Formula & Case & Theory & Remark & Result \\
\hline
Ir on Pt's site beside a vacancy of Se in free-standing monolayer 1T-PtSe2 & - & HSE06 & such sites, shapes and spins missed their lab check & distance from Ir to the nearest Se atom, charge state q = -1 2.40 Å; Ir Bader charge, charge state -1 0.20 e \\
2H-WSe2 & Ir_W & DD-RSH-CAM & this charge state isn't settled & shortest Ir–Se separation, defect charge -2 2.41 Å; magnitude of the Ir displacement from its lattice site for defect charge -2 0.70 Å \\